Computed values

With r2SCAN+rVV10, we obtain for tetrakis(dimethylamido)hafnium adsorbed on a full inhibitor layer of FC6H4NH2 (bound by FC6H4NH2 + OH* → C6H5NF* + H2O; 3.3 per nm²), less one molecule per cell, on amorphous HfO2 with 6.7 OH per nm² (1.19 nm² cell) (remark: one patch of a glass that a learned potential made) a shortest distance from the molecule's H to the surface's Hf of 2.82 Å, a height of the precursor's Hf above the undisturbed layer's top heavy atom of -1.1 Å and a net Bader charge of the adsorbed molecule of 0.02 e.